First-principles data

Compound & Symmetry & Theory & Remark & Result \\
\hline
Cd₂MgS₂Se₂Zn & Pm & r²SCAN & - & orientationally averaged effective hole mass (harmonic average) 0.400 mₑ; Γ-point frequency of the computational cell's topmost phonon branch 342.9 cm⁻¹; excess enthalpy over a mechanical mixture of Pm MgCd₃S₂Se₂ and Pm MgZn₃S₂Se₂ 14.13 meV/atom \\
Cd4MgTe5 & I-4m2 & r²SCAN & - & orientationally averaged effective hole mass (harmonic average) 0.268 mₑ \\
BaO₆SSe & R3 & r2SCAN+D3(BJ) & - & orientationally averaged effective hole mass (harmonic average) 2.162 mₑ; VRH shear modulus G 3.52 GPa; E_Hill 9.14 GPa; elastic stiffness c11 24.02 GPa; elastic stiffness c12 16.99 GPa; elastic stiffness c13 -2.54 GPa \\
Ag2ZnSiO4 & I-42m & r²SCAN & doubtful & orientationally averaged effective hole mass (harmonic average) 2.227 mₑ \\